Calculated properties

The (101̄1) surface plane of hexagonal Ta₂C [No. 194] was studied in DFT-r2SCAN, where its surface formation energy equals 2.71 J/m2. Within r2SCAN+U+rVV10, the (31̄2̄1) surface plane of rhombohedral Cu(NO₃)₂ [No. 148] (remark: perhaps lowered by a distortion) is found to have a surface formation energy of 0.30 J/m2. monoclinic RbRa₂₇In₂₄OSe₁₉ [No. 8] was studied in DFT-r2SCAN, where its density ρ equals 6.51 g cm⁻³, its decomposition energy ΔEd (compound minus competing phases) equals 25 meV per atom, its E_coh equals 3.51 eV per atom and its DOS at the Fermi level equals 0.11 per eV per atom. CuScTi9O20 [C2/m] was studied in DFT-r2SCAN, where its E_form equals -3.21 eV per atom.